DFT results

HISS run on near-interface V_O in a ZrO₂/SiO₂/Si(001) heterostructure, 2.3 Å into the amorphous SiO2 from interface 3, the second interface of SiO2 with ZrO2, at a site bonded to 2 Si, Fermi level at the VBM of Si, against O2 molecules (remark: one site in one model; not converged with the cell's size; not checked against measurements) finished: formation energy (charge +1) = 6.78 eV
rev-vdW-DF2 run on OH adsorbed on the MeCp-precovered Rh(211) surface (1.7 MeCp/nm²), cell cross-section 1.78 nm^2 (remark: this method missed its lab check on clean surfaces; the layer has a lower arrangement that the search missed) finished: formation energy (against H2O(g) and H2(g)) = -0.62 eV
optB88-vdW//rev-vdW-DF2 run on OOH_ad on the iridium (111) facet already bearing Cp ligands at a surface density of 1.9 nm⁻², cell cross-section 1.61 nm^2 (remark: the same calculation in rev-vdW-DF2 missed its lab check on clean surfaces; an adsorbed state may be short-lived; the layer has a lower arrangement that the search missed) finished: formation energy (against H2O(g) and H2(g)) = 2.83 eV
optB88-vdW//rev-vdW-DF2 run on Ni(CH3N(CH3)CH2CHN(CH3)CH3) adsorbed on Ni/Si-terminated NiSi(010) (axes b < a < c) (remark: the same calculation in rev-vdW-DF2 missed its lab check) finished: formation energy (against Ni(s), CH4(g), NH3(g) and H2(g)) = 3.39 eV
HSE06 run on interstitial O near the interface of HfO2/SiO2 on Si(110), 0.7 Å into the amorphous SiO2 from interface 1, the upper (110) face of Si against SiO2, bonded to 2 Si at charge 0, bonded to 2 Si at charge -2, Fermi level at the VBM of Si, against O2 molecules (remark: one site in one model; the defect moves or rebonds away from this site; not checked against measurements) finished: formation energy (charge 0) = -3.94 eV
rev-vdW-DF2 run on Ni(CH3NC(CH3)NCH2)(Me-amd) adsorbed on Al-terminated NiAl(100), Me-amd: N,N'-dimethylacetamidinate (remark: this method missed its lab check; some starts fell apart, so it may be short-lived) finished: formation energy (against Ni(s), CH4(g), NH3(g) and H2(g)) = 4.05 eV
rev-vdW-DF2 run on adsorbed SiHCl₂ on tetragonal WSi₂(112) (Si termination, 6.4 Br/nm² preadsorbed), cell cross-section 1.24 nm^2 (remark: this method missed its lab check on clean surfaces; the surface itself rearranges; the layer rearranges into a higher form than its reference, and a lower one may exist; the layer has a lower arrangement that the search missed) finished: formation energy (against HCl(g), SiH4(g) and H2(g)) = -1.49 eV
HISS run on Ga vacancy near the interface between Al₂O₃ and In₀.₅Ga₀.₅As(110), 9.1 Å into the In0.5Ga0.5As from interface 2, the lower (110) face of In0.5Ga0.5As against Al2O3, at a site bonded to 4 As, Fermi level at the VBM of In0.5Ga0.5As, against α-Ga (remark: one site in one model; the defect moves or rebonds away from this site; a hybrid's energy for a metal is a doubtful reference; not checked against measurements) finished: formation energy (charge +3) = 3.10 eV, formation energy (charge +2) = 3.38 eV, formation energy (charge +1) = 3.01 eV, formation energy (charge 0) = 4.04 eV
HISS run on Sn on Ga's site near the interface of amorphous Al2O3 on amorphous InGa3Zn2O8, 4.3 Å into the amorphous InGa3Zn2O8 from interface 1, at a site bonded to 4 O, Fermi level at the VBM of amorphous InGa3Zn2O8, against grey Sn and α-Ga (remark: one site in one model; includes a wider rearrangement of the stack; not converged with the cell's size; a hybrid's energy for a metal is a doubtful reference; not checked against measurements) finished: formation energy (charge +1) = -2.79 eV
r2SCAN+rVV10//rev-vdW-DF2 run on Cu(CH3C(O)CHC(CH2)O) adsorbed on Al/Cu-terminated η2-CuAl(001) (axes b < c < a) (remark: the same calculation in rev-vdW-DF2 missed its lab check) finished: formation energy (against Cu(s), CH4(g), H2O(g) and H2(g)) = 3.94 eV
RPBE//rev-vdW-DF2 run on HfCp2(NH) adsorbed on Hf/N-terminated HfN(100) (remark: the same calculation in rev-vdW-DF2 missed its lab check; an adsorbate's ring lies on the surface, and has nearly left its metal) finished: formation energy (against Hf(s), CH4(g), NH3(g) and H2(g)) = 10.85 eV
optB88-vdW//rev-vdW-DF2 run on Me-amd adsorbed on Al/Ru-terminated RuAl(110), Me-amd: N,N'-dimethylacetamidinate (remark: the same calculation in rev-vdW-DF2 missed its lab check) finished: formation energy (against CH4(g), NH3(g) and H2(g)) = 2.71 eV
r²SCAN run on near-interface C interstitial in the nitrided SiO₂/4H-SiC(112̄0) stack, 0.9 Å into the amorphous SiO2 from interface 2, bonded to 1 N at charge +2, bonded to 1 H + 1 O + 2 Si at charge -2, Fermi level at the VBM of 4H-SiC, against graphite (remark: one site in one model; the defect moves or rebonds away from this site; not checked against measurements) finished: formation energy (charge -1) = 6.81 eV
rev-vdW-DF2 run on Al(N(CH3)3) adsorbed on Al-terminated Ni2Al3(10-11) (remark: this method missed its lab check) finished: formation energy (against Al(s), CH4(g), NH3(g) and H2(g)) = 1.52 eV
rev-vdW-DF2 run on Zr(CH₃O) adsorbed on a Si-terminated ZrSi₂(021) slab (axes c < a < b) (remark: this method missed its lab check) finished: formation energy (against Zr(s), CH4(g), H2O(g) and H2(g)) = -1.36 eV
RPBE//rev-vdW-DF2 run on Al(acac)I adsorbed on Al/Cu-terminated θ-CuAl2(101), acac: acetylacetonate (remark: the same calculation in rev-vdW-DF2 missed its lab check) finished: formation energy (against Al(s), CH4(g), H2O(g), HI(g) and H2(g)) = 3.77 eV